{"compound": "B1 thallium chloride", "system": "neutral chlorine vacancy", "method": "r²SCAN+rVV10", "change of the net moment by a vacancy [μB]": 0.92}